DFT results

formula; symmetry; system; functional; remark; result
P42/nmc tetragonal Hf0.5Zr0.5O2, Gd on 12.5% of cation sites, compensating O vacancies on 3.12% of O sites; -; epitaxially strained to the (001) plane of the polar phase at 0% biaxial strain, in its own lowest-energy orientation, single Hf14Zr14Gd4O62 SQS; r2SCAN+rVV10; the tetragonal cell is distorted, and is tetragonal only on average; "mean Born effective charge of Gd 4.05 e; mean Born effective charge of Hf 5.24 e; mean Born effective charge of Zr 5.32 e; mean Born effective charge of O -2.65 e"
one N atom replacing one O atom in amorphous In-Ga oxide (In:Ga atomic ratio 1:2); -; O site with d(O–Ga) = 1.83 Å and d(O–In) = 2.06, 2.15 Å in the defect-free cell, εF at CBM, μ = ½E(N2) and ½E(O2); DD-PBE0; "a learned potential made the glass; not checked against measurements, and a related check on crystals missed; a single hole may be bound too weakly; one site in one model"; formation energy (charge 0) 4.49 eV
Al; Fm-3m; manganese replacing aluminum at the pure edge (1/2)⟨110⟩ dislocation, b = 1/2⟨110⟩, ξ ∥ ⟨112⟩, (111) glide plane, defect repeated periodically every 9.8 Å along the line; r2SCAN on PBEsol geometries; this method missed its lab check; binding energy to the dislocation (positive if they attract) 0.01 eV
a-Si3N4 slab terminated by NH2 (4.3 nm⁻²) and NH (4.3 nm⁻²); -; "bis(tert-butylimido)bis(dimethylamido)molybdenum adsorbed on a full inhibitor layer of acetic acid (bound by AcOH + NH2* → C2H3O2* + NH3; 4.3 per nm²), less one molecule per cell,, supercell area of 1.16 nm²"; transition-state theory on optB88-vdW//r2SCAN+rVV10; "not checked against measurements; one patch of a glass that a learned potential made; the slab has a lower form; with estimated vibrations"; "Arrhenius activation energy of molecular desorption (250 °C) 1.16 eV; log10 of the rate constant of molecular desorption in s⁻¹ (150 °C) 5.9; log10 of the rate constant of molecular desorption in s⁻¹ (250 °C) 8.6; log10 of the rate constant of molecular desorption in s⁻¹ (350 °C) 10.3"